DFT results

Within DFT-r2SCAN, Sr2Ca(PO4)2 (R-3m) is found to have an enthalpy of formation of -3.14 eV atom⁻¹.
Within r2SCAN+rVV10, RbPrS2 (R-3m) is found to have an enthalpy of formation of -2.12 eV atom⁻¹.
Within r2SCAN+rVV10, TbCsS₂ (No. 166) is found to have an enthalpy of formation of -2.17 eV atom⁻¹.
Within DFT-r2SCAN, Zr3Cu (P4/mmm) is found to have an enthalpy of formation of -0.07 eV atom⁻¹.